compound & space group & functional & remark & result \\
\hline
BaV$_2$Se$_4$ & I422, no. 97 & r²SCAN & - & largest atomic moment 1.79 μB; magnetisation 0.00 T; size of the spin polarisation at Fermi level 0.00 %; lead of parallel spins over the best other order -4.7 meV per magnetic atom \\
Ba$_4$CoFeN$_4$ & Pnma, no. 62 & r²SCAN & - & largest atomic moment 1.60 μB; magnetisation 0.00 T; lead of parallel spins over the best other order -180 meV per magnetic atom \\
Cr$_2$Si & P31m, no. 157 & r²SCAN & - & largest atomic moment 2.78 μB; magnetisation 0.00 T; size of the spin polarisation at Fermi level 0.00 % \\
Ac$_2$Co$_3$O$_9$ & I23, no. 197 & r²SCAN & - & largest atomic moment 0.73 μB; magnetisation 0.20 T \\
CoZn2In & Cmmm & r²SCAN & - & largest atomic moment 1.33 μB; magnetisation 0.17 T; size of the spin polarisation at Fermi level 95 %; lead of parallel spins over the best other order 11 meV per magnetic atom \\
Sr$_9$La$_6$Al$_6$Tc$_4$O$_{35}$ & Immm, no. 71 & r²SCAN & - & largest atomic moment 1.41 μB; magnetisation 0.00 T; lead of parallel spins over the best other order -366 meV per magnetic atom \\
Ca$_2$La$_3$Ge$_5$ & Pnma, no. 62 & r²SCAN & the magnetic order is undecided & largest atomic moment 0.11 μB; magnetisation 0.05 T; size of the spin polarisation at Fermi level 38 % \\
CoFeSc2GaO7 & P63mc & r2SCAN+U & - & largest atomic moment 3.80 μB; magnetisation 0.00 T; lead of parallel spins over the best other order -128 meV per magnetic atom \\
YCo$_2$GaO$_5$ & P6$_3$/mmc, no. 194 & r²SCAN & - & largest atomic moment 2.42 μB; magnetisation 0.00 T; lead of parallel spins over the best other order -41 meV per magnetic atom \\
Fe3Pd2Pt & P4/mmm & r²SCAN & - & largest atomic moment 3.27 μB; magnetisation 1.48 T; size of the spin polarisation at Fermi level 58 %; lead of parallel spins over the best other order 49 meV per magnetic atom \\
Cr$_2$Cu$_5$Ga$_3$ & R3m, no. 160 & r²SCAN & - & largest atomic moment 3.22 μB; magnetisation 0.00 T; size of the spin polarisation at Fermi level 0.00 %; lead of parallel spins over the best other order -465 meV per magnetic atom \\
NiO(OH) & Cm & r2SCAN+U & - & largest atomic moment 1.01 μB; magnetisation 0.35 T; lead of parallel spins over the best other order 9.5 meV per magnetic atom \\
Bi$_2$NiS$_5$ & P2/m, no. 10 & r2SCAN+rVV10 & - & largest atomic moment 1.29 μB; magnetisation 0.00 T; size of the spin polarisation at Fermi level 93 % \\
Sr$_3$Ti$_2$TcO$_9$ & P$\bar{3}$m1, no. 164 & r2SCAN+U & - & largest atomic moment 1.54 μB; magnetisation 0.00 T; lead of parallel spins over the best other order -75 meV per magnetic atom \\
GaMoO$_4$ & I4$_1$/a, no. 88 & r²SCAN & - & largest atomic moment 0.63 μB; magnetisation 0.20 T; lead of parallel spins over the best other order 4 meV per magnetic atom \\
Al2CrTe4 & P-3m1 & r²SCAN & the magnetic order is undecided & largest atomic moment 3.75 μB; magnetisation 0.21 T; size of the spin polarisation at Fermi level 94 %; lead of parallel spins over the best other order 1.1 meV per magnetic atom \\